First-principles data

Calculations on AuRhCl4 [C2/c, monoclinic] with r²SCAN+rVV10 shifted to the HSE06 gap yield an onset of direct absorption at 1 per μm of 3.25 eV, a computed onset above band gap of 0.11 eV, an onset of direct absorption at 10 per μm of 3.32 eV, a direct absorption at 589 nm of 0.00 per μm and an efficiency of an ideal solar cell 0.5 μm thick by direct absorption of 2.4 %.

With r²SCAN+rVV10, we obtain for NaInCl3 [R3, rhombohedral] a mean Bader basin volume (Na) of 9.3 Å³, a mean Bader basin volume (In) of 22.3 Å³ and a mean Bader basin volume (Cl) of 33.6 Å³.

Calculations on Rb3AcNp2S6 [C2/m, monoclinic] with r²SCAN+rVV10 yield a magnetisation of 0.26 T.

With r²SCAN+rVV10, we obtain for GeS [P3m1, trigonal] a field gradient Vzz (Ge) of -10.1 ×10²¹ V/m², a field gradient's asymmetry (Ge) of 0.00, a quadrupole coupling size (Ge) of 47.9 MHz, a highest NQR line (Ge) of 7.98 MHz, a field gradient Vzz (S) of -3.62 ×10²¹ V/m² and a field gradient's asymmetry (S) of 0.00.

With r²SCAN+rVV10, we obtain for C10H11Cl2NO2 [Pc, monoclinic] an elastic constant (C44) of 4.0 GPa, an elastic constant (C55) of 4.1 GPa, an elastic constant (C66) of 6.4 GPa, an elastic constant (C15) of -0.4 GPa, an elastic constant (C25) of 1.0 GPa and an elastic constant (C35) of -1.5 GPa.

Calculations on La3Au9Sn2 [Immm, orthorhombic] with r2SCAN yield a states at Fermi level with spin-orbit coupling of 0.46 per eV per atom.

Calculations on PbSnS2 [Pmc21, orthorhombic] with r²SCAN+rVV10 yield a field gradient Vzz (Pb) of -11.9 ×10²¹ V/m², a field gradient's asymmetry (Pb) of 0.69, a field gradient Vzz (Sn) of -16.0 ×10²¹ V/m² and a field gradient's asymmetry (Sn) of 0.18.

With r2SCAN, we obtain for YMgRh2 [P4/mmm, tetragonal] a shear modulus of 51.4 GPa, a Young's modulus of 135 GPa, a Poisson ratio of 0.31, a density of 7.64 g/cm³, a hydrostatic bulk modulus of 119 GPa and a universal anisotropy index of 0.15.

With r2SCAN, we obtain for Zr6ON [P-31c] a states at the Fermi level of 0.66 per eV per atom.

Calculations on Ni3Cu [R-3m, rhombohedral] with r2SCAN yield an energy of formation of 0.03 eV/atom.

Calculations on RhIr5Ga6 [Cmmm, orthorhombic] with r2SCAN yield a mean Bader basin volume (Rh) of 15.7 Å³, a mean Bader basin volume (Ir) of 18.1 Å³ and a mean Bader basin volume (Ga) of 9.9 Å³.

With r2SCAN, we obtain for Ti8MnGa2 [Immm] a resistivity times mean free path along worst axis of 51.4 ×10⁻¹⁶ Ω m².

Calculations on Sr2Zn3GaSn4 [P-4m2, tetragonal] with r2SCAN yield a states at the Fermi level per eV per atom of its element (Sr 4d) of 0.15, a states at the Fermi level per eV per atom of its element (Zn 3d) of 0.007, a states at the Fermi level per eV per atom of its element (Ga 4s) of 0.14, a states at the Fermi level per eV per atom of its element (Ga 4p) of 0.17, a states at the Fermi level per eV per atom of its element (Sn 5s) of 0.048 and a states at the Fermi level per eV per atom of its element (Sn 5p) of 0.29.

With r²SCAN with spin–orbit coupling, we obtain for ZrSnF6 [Cmme, orthorhombic] a valence spin splitting of 0.00 meV, a valence spin splitting coefficient α of 0.00 eV Å, a conduction spin splitting of 0.00 meV and a conduction spin splitting coefficient α of 0.00 eV Å.

Calculations on Sc3Zr3IrTe2 [P-62m, hexagonal] with r2SCAN yield an electrons per atom (filled shells, Te 5s) of 1.7, a band centre from the Fermi level (filled shells, Te 5s) of -12.77 eV, an electrons per atom (filled shells, Te 5p) of 4.4 and a band centre from the Fermi level (filled shells, Te 5p) of -4.64 eV.

With r2SCAN, we obtain for Pd2PtGa [Fmmm, orthorhombic] a states at the Fermi level per eV per atom of its element (Pd 4d) of 0.44, a states at the Fermi level per eV per atom of its element (Pt 5d) of 0.87, a states at the Fermi level per eV per atom of its element (Ga 4s) of 0.11 and a states at the Fermi level per eV per atom of its element (Ga 4p) of 0.20.

Calculations on MnZr2Se4 [C2/m, monoclinic] with r2SCAN yield a states at the Fermi level of 0.30 per eV per atom.

With r²SCAN+U, we obtain for MgFeAlO4 [Imma] a hole mass (along a) of 0.72 m_e, a hole mass (along c) of 5.3 m_e and a hole mass (along b) of 12 m_e.

Calculations on Hg3SnO2F6 [P-3m1, trigonal] with r²SCAN+rVV10 yield a field gradient Vzz (F) of 11.3 ×10²¹ V/m² and a field gradient's asymmetry (F) of 0.24.

Calculations on TmB2C2 [P4/mbm] with r2SCAN yield an energy of formation of -0.55 eV/atom.

With r²SCAN+rVV10, we obtain for AgTcBr5 [C2/c] an energy of formation of -0.45 eV/atom.

With r2SCAN, we obtain for MnCoP2 [Pmc21, orthorhombic] a resistivity times mean free path along worst axis of 71.8 ×10⁻¹⁶ Ω m².

With r²SCAN+rVV10, we obtain for α-P4S4 [C2/c] a gap slope with pressure of -226 meV/GPa, a computed gap slope with log volume of 2.86 eV, a computed least direct gap slope with log volume of 2.55 eV and a hydrostatic bulk modulus of 12.7 GPa.

With r²SCAN+rVV10 shifted to the HSE06 gap, we obtain for C18H28MnN6O2S2 [P-1, triclinic] an onset of direct absorption at 1 per μm of 5.10 eV, a computed onset above band gap of 1.14 eV, an onset of direct absorption at 10 per μm of 5.15 eV, a direct absorption at 589 nm of 0.00 per μm and an efficiency of an ideal solar cell 0.5 μm thick by direct absorption of 0.0 %.